Calculated properties

Task: estimate the r2SCAN+D3(BJ) result for the (11-20) surface of rhombohedral AgCu<sub>4</sub>Pt<sub>2</sub> [R3m, No. 160] (6.7 Å thick).
Answer: work function Φ 4.57 eV

Q: What does HSE06 hybrid DFT give for the (101) surface of tetragonal Ca<sub>5</sub>SrZn<sub>4</sub> [P4/mmm, No. 123] (10.8 Å thick)?
A: The work function Φ is 3.06 eV.

Q: What does rev-vdW-DF2 give for a (100) film of Ta2WMo6 (about 12 Å thick (on the ordered crystal's own axes), with Nb for the outermost Mo)?
A: The work function Φ is 3.72 eV.

Q: What does HISS give for the (110) surface of CeAgCd2 [Fm-3m] (5.0 Å film)?
A: The work function Φ is 3.41 eV.

Q: What does HSE06 hybrid DFT give for the (11-20) surface of rhombohedral Hf<sub>2</sub>ScZr<sub>4</sub> [R-3m, No. 166] (4.8 Å thick)?
A: The work function Φ is 3.08 eV.

Task: estimate the BEEF-vdW result for the (110) surface of Sr3Ca4Zn [P4/mmm] (13.7 Å film).
Answer: work function Φ 2.83 eV

Q: What does r2SCAN meta-GGA give for the (110) surface of tetragonal HfMn<sub>2</sub>Nb [P4/mmm, No. 123] (6.5 Å thick) (remark: doubtful)?
A: The work function Φ is 4.43 eV.

Q: What does HSE06 hybrid DFT give for the (010) surface of monoclinic Mg<sub>5</sub>O<sub>6</sub>V [C2/m, No. 12] (13.4 Å thick) (remark: doubtful: the k-mesh, or the interpolation on it, may be too coarse)?
A: The work function Φ is 2.90 eV.

Q: What does DFT (PBEsol) give for a (100)-cut slab of In<sub>5</sub>Nb<sub>2</sub> (t ≈ 10 Å, outermost In atoms replaced with Ga)?
A: The work function Φ is 4.22 eV.

Q: What does r2SCAN+SOC give for the (0001) surface of hexagonal Cu<sub>3</sub>Pt [P6<sub>3</sub>/mmc, No. 194] (10.6 Å thick)?
A: The work function Φ is 5.13 eV.

Q: What does r2SCAN meta-GGA give for a (0001)-cut slab of Ag<sub>3</sub>MgZn<sub>3</sub> (thickness t ≈ 9 Å (ordered-cell indices), Hg substitution at the outermost Ag sites)?
A: The work function Φ is 4.29 eV.

Q: What does HSE06 hybrid DFT give for the (110) surface of cubic InNiSb [F-43m, No. 216] (10.9 Å thick) (remark: doubtful)?
A: The work function Φ is 4.49 eV.

Q: What does DFT (PBEsol) give for the (100) surface of tetragonal GaPdRuZr [I-4m2, No. 119] (8.4 Å thick)?
A: The work function Φ is 4.09 eV.

Task: estimate the r2SCAN+SOC result for the (110) surface of tetragonal AuNbRh [I4mm, No. 107] (7.1 Å thick).
Answer: work function Φ 4.80 eV

Task: estimate the DFT (PBEsol) result for a (110)-cut slab of MoPdPt (thickness t ≈ 11 Å (ordered-cell indices), Ag substitution at the outermost Pd sites).
Answer: work function Φ 5.14 eV

Q: What does HSE06 hybrid DFT give for the (100) surface of tetragonal Sc<sub>4</sub>Zr<sub>5</sub> [I4/mmm, No. 139] (9.5 Å thick)?
A: The work function Φ is 3.15 eV.

Q: What does r2SCAN meta-GGA give for the (11-20) surface of trigonal Co<sub>2</sub>P<sub>2</sub>Zr [P-3m1, No. 164] (3.6 Å thick)?
A: The work function Φ is 4.37 eV.

Task: estimate the HSE06 hybrid DFT result for the (100) surface of tetragonal Pd<sub>2</sub>Si<sub>2</sub>Sr [I4/mmm, No. 139] (6.4 Å thick).
Answer: work function Φ 3.54 eV

Q: What does HSE12s give for the (001) surface of CaIrP [P213] (12.3 Å film)?
A: The work function Φ is 3.92 eV.

Q: What does DFT (PBEsol) give for the (100) surface of orthorhombic As<sub>2</sub>CoCr [Pmn2<sub>1</sub>, No. 31] (6.9 Å thick)?
A: The work function Φ is 4.68 eV.

Q: What does DFT (PBEsol) give for the (010) surface of monoclinic Cu<sub>2</sub>HfSe<sub>5</sub>Sr<sub>2</sub> [C2/m, No. 12] (6.0 Å thick)?
A: The work function Φ is 4.20 eV.

Q: What does HSE06 hybrid DFT give for the (100) surface of tetragonal Ge<sub>2</sub>Ru<sub>2</sub>Yb [I4/mmm, No. 139] (8.4 Å thick)?
A: The work function Φ is 4.33 eV.

Task: estimate the HSE06 hybrid DFT result for the (11-20) surface of rhombohedral FePd<sub>3</sub> [R-3m, No. 166] (4.1 Å thick) (remark: doubtful: the cells may be in different spin or electronic states, so their differences needn't come from the stated change).
Answer: work function Φ 4.32 eV

Q: What does DFT (PBEsol) give for the (11-20) surface of rhombohedral AgAu<sub>2</sub>Zn [R-3m, No. 166] (4.3 Å thick)?
A: The work function Φ is 4.58 eV.

Q: What does r2SCAN meta-GGA give for a (0001) film of Au3Sb2 (about 8 Å thick, with Pt for the outermost Au)?
A: The work function Φ is 4.61 eV.

Q: What does r2SCAN meta-GGA give for the (11-20) surface of trigonal AgAuPdSn [P3m1, No. 156] (9.2 Å thick)?
A: The work function Φ is 4.46 eV.

Task: estimate the DFT (PBEsol) result for the (11-20) surface of hexagonal titanium digermanide (TiGe<sub>2</sub>) [P6<sub>2</sub>22, No. 180] (10.6 Å thick).
Answer: work function Φ 4.03 eV

Task: estimate the r2SCAN meta-GGA result for the (001) surface of NaCl-type yttrium monoselenide (14.2 Å thick).
Answer: work function Φ 2.77 eV

Task: estimate the mBEEF result for the (10-10) surface of rhombohedral LISe (LiInSe<sub>2</sub>) [R-3m, No. 166] (7.9 Å thick) (remark: doubtful).
Answer: work function Φ 5.53 eV

Q: What does r2SCAN meta-GGA give for the (0001) surface of Sc4Co2Au [R-3m] (7.1 Å film)?
A: The work function Φ is 2.70 eV.

Q: What does rev-vdW-DF2+SOC give for a 2D slab of trigonal MnSbTe [P3m1, No. 156] (layer number N = 1) (remark: doubtful)?
A: The work function Φ is 4.77 eV.

Task: estimate the vdW-DF3-opt1 result for the (100) surface of tetragonal FPRuSr [P4/nmm, No. 129] (8.0 Å thick).
Answer: work function Φ 3.76 eV